1. MnSb2O6Te in C2/c: r²SCAN+U mean Bader basin volume (Mn) 11.1 Å³, mean Bader basin volume (Sb) 19.1 Å³, mean Bader basin volume (O) 13.7 Å³, mean Bader basin volume (Te) 17.9 Å³
2. rhombohedral YAgAl₄Ge₂ in No. 166: DFT-r2SCAN mean interband ε2 from 800 to 2500 nm 15
3. orthorhombic BaCo₂Ge₂ in No. 70: DFT-r2SCAN log moment slope with log volume 3.09, hydrostatic bulk modulus 74.6 GPa
4. Mg4Pd3In8 in P-4m2: DFT-r2SCAN unscreened plasma energy of free electrons 6.13 eV, least unscreened plasma energy over polarisations 5.46 eV, lowest plasmon 11.08 eV, plasmonic quality −ε1/ε2 at 633 nm 2.0, sunlight absorbed by an opaque piece 15 %, daylight through a 10 nm film 22 %
5. orthorhombic K₄ZnBi₂ in No. 20: r²SCAN shifted to the HSE06 gap with spin–orbit coupling calculated onset above band gap 0.54 eV, onset of direct absorption at 10 per μm 1.71 eV, direct absorption at 589 nm 21 per μm, efficiency of an ideal solar cell 0.5 μm thick by direct absorption 13.7 %
6. tetragonal Pt₁₂Cu₃Ga in No. 123: DFT-r2SCAN states at the Fermi level per eV per atom of its element (Pt 5d) 0.81, states at the Fermi level per eV per atom of its element (Cu 3d) 0.30, states at the Fermi level per eV per atom of its element (Ga 4s) 0.23, states at the Fermi level per eV per atom of its element (Ga 4p) 0.11
7. Ba2Pd6ZnGa in C2/m: DFT-r2SCAN mean Bader basin volume (Ba) 26.0 Å³, mean Bader basin volume (Pd) 22.1 Å³, mean Bader basin volume (Zn) 15.9 Å³, mean Bader basin volume (Ga) 15.9 Å³
8. tetragonal Sc₆ZrSn in No. 123: DFT-r2SCAN bulk modulus 63 GPa